| formula | space group | functional | volume per atom [Å³/atom] |
|---|---|---|---|
| SnCd4Te5 | Imm2 | BEEF-vdW | 39 |
| BiInNa2 | Cmcm | r2SCAN meta-GGA | 29 |